Simulation summary

When tetragonal tantalum trialuminide [I4/mmm] (TiAl3-type (D022) structure, pulled in tension along [100] under a constant hydrostatic pressure of 8 GPa, other stresses allowed to relax, with stress and strain zeroed at the pressurized state) is calculated with r2SCAN, the separation of the tantalum–aluminum neighbours most extended by the load at 12.5% applied tensile strain is 2.976 Å.